{"formula": "BeZn3SeTe3", "sg": "Cm", "case": "(010) surface, 4.1 Å film", "xc": "HSE06", "calculated minimum direct band gap [eV]": 3.800}
{"formula": "LaFI2", "sg": "P63/mmc", "case": "sheet, 2 layers", "xc": "TPSS", "valence band maximum below the vacuum level [eV]": 6.52}
{"formula": "tetragonal CsKMg₂Sb₂", "sg": "P4mm, no. 99", "xc": "LDA", "conduction-band effective mass [mₑ]": 0.12}
{"formula": "HfNb2Ge", "case": "(001) film, about 8 Å thick (on the ordered crystal's own axes), with V for the outermost Nb", "xc": "vdW-DF-C09", "mean density of states in a window of roughly ±0.2 eV centred on EF [states/eV per atom]": 1.025}